Computed values

Compound & System & Theory & Remark & Result \\
\hline
a-InGaZnO$_4$ (cooling rate 3 K/ps) & O atom (bonded to 2 In, 1 Ga and 1 Zn; 3.57 Å from the defect) at an O vacancy holding two H (charge +2; as one H on metal and a hydroxyl; the missing O was bonded to 1 In, 1 Ga and 1 Zn; nearest metals In at 2.0 Å, Ga at 2.0 Å, Zn at 2.5 Å, Zn at 2.9 Å and Ga at 2.9 Å) & r2SCAN meta-GGA & such values missed their lab check; a learned potential made the glass; the sign means little, as η is near 1 & quadrupole coupling C_Q of ¹⁷O -2.22 MHz; field-gradient asymmetry η 0.90 \\
otherwise H-terminated 4H-SiC(0001) with bilayer steps & reaction CH3* + H* → CH2* + H2(g) (elimination from an adsorbed fragment; the group's H leaves with the other site's H) at an atom of a step's edge and the lower terrace's nearest (C-CH3 and Si-H), 2.62 nm² cell & transition-state theory on r2SCAN+rVV10 & not checked against measurements & log10 of the rate constant of crossing the barrier in s⁻¹ (1100 °C) 1.0; log10 of the rate constant of crossing the barrier in s⁻¹ (1350 °C) 2.9; log10 of the rate constant of crossing the barrier in s⁻¹ (1600 °C) 4.3 \\
CHCHC* → CHC* + CH* on N/Ti-terminated TiN(100) & - & harmonic transition-state theory on r2SCAN+rVV10//rev-vdW-DF2 & the same calculation in rev-vdW-DF2 missed its lab check on barriers & log10 of the forward rate constant in s⁻¹ (200 °C) -6.5; log10 of the forward rate constant in s⁻¹ (300 °C) -3.1; log10 of the forward rate constant in s⁻¹ (400 °C) -0.8; log10 of the backward rate constant in s⁻¹ (300 °C, per site at unit coverages) 5.6 \\
clean (110) surface of tungsten & reaction Ru(tmm)(CO)3 → C7H5O3Ru* + H* (by C-H scission; Ru(tmm)(CO)3 = tricarbonyl(trimethylenemethane)ruthenium) at a full inhibitor layer of acetylacetone (enol) (bound by Hacac → C5H7O2* + ½ H2; 2.7 per nm²), 1.48 nm² cell & r2SCAN+rVV10 & - & reacting C-H distance at the transition state 1.56 Å; reacting H-W distance at the transition state 1.80 Å; reacting C-W distance at the transition state 2.34 Å \\
HCl/In$_2$O$_3$(111) (bixbyite phase, coverage 10.1 nm⁻², clean starting surface) & reaction HCl(g) → HCl(surface, split or whole), 1.78 nm² cell & r2SCAN+rVV10 & not checked against measurements; a rebuilt layer, which a real surface needn't reach & mean reaction energy (from zero up to this coverage) -1.37 eV; mean reaction energy (from 6.8 per nm² up to this coverage) -0.85 eV \\
bare ruthenium (0001) facet & etch step ClF3(g) → Cl (on 3 Ru) + F (on 2 Ru) + 2 F (each on 3 Ru) (ClF3 breaking its Cl-F bond), 1.01 nm² cell & rev-vdW-DF2//r2SCAN+rVV10 & not checked against measurements & reaction energy (from the separated reactants to the product) -9.14 eV \\
SiClI3 adsorbed on Si-terminated NbSi2(10-12) & - & rev-vdW-DF2 & this method missed its lab check & adsorption energy (negative if bound) -0.85 eV; formation energy (against HCl(g), SiH4(g), HI(g) and H2(g)) -3.60 eV \\
the gas-phase silylation WOF4 + Si2H6 → WO(SiH3)F3 + SiH3F & - & PBE0-D3(BJ)//ωB97X-D3(BJ) & not checked against measurements & reaction enthalpy at 298 K 8.5 kJ/mol \\
4H-SiC (P63mc) with P on 0.781% of the C sites (3.8×10²⁰ cm⁻³) & periodic array of neutral dopants, site beside 4 Si (quasi-cubic), at the undoped r2SCAN lattice, site symmetry 3m, no spin-orbit coupling & r2SCAN meta-GGA & not checked against measurements; another form is close in energy, and other methods may prefer it & shift of the valence band edge on doping (aligned at the host's cores) -0.004 eV; spectral weight kept by the valence band edge 99 %; share of the valence band edge on P 0.6 %; shift of the conduction band edge on doping (aligned at the host's cores) -0.043 eV; spectral weight kept by the conduction band edge 90 %; share of the conduction band edge on P 1.4 % \\
the reaction HCOO* → CO2* + H* on Rh(111) precovered with 6.0 CO per nm² & 1.01 nm² cell & harmonic transition-state theory on rev-vdW-DF2 & this method missed its lab check on clean surfaces' barriers; the barrier may be too high, as the path starts above the reactants' lowest state & log10 of the forward rate constant in s⁻¹ (200 °C) 2.0; log10 of the forward rate constant in s⁻¹ (300 °C) 4.1; log10 of the forward rate constant in s⁻¹ (400 °C) 5.6; log10 of the backward rate constant in s⁻¹ (300 °C, per site at unit coverages) 1.7 \\
dehydrated a-SiO$_2$ (1.4 free OH nm⁻², strained and exposed Si) & reaction O-H* + Ge2H6 → O-GeH3* + GeH4, 1.45 nm² cell, gas at 10 Pa & transition-state theory on ωB97M-V//r2SCAN+rVV10 & r2SCAN+rVV10 missed its lab check on sticking probabilities; one patch of a glass that a learned potential made; the slab has a lower form; with estimated vibrations & log10 of the rate constant of the reaction from the adsorbed state in s⁻¹ (250 °C) -10.9 \\
reaction of adsorbed SiF with adsorbed H to give adsorbed HF and adsorbed Si on the Si-terminated (112) surface of tetragonal WSi$_2$ & - & r2SCAN+rVV10//rev-vdW-DF2 & not checked against measurements; the surface itself rearranges & reaction energy (each species adsorbed separately) 1.72 eV \\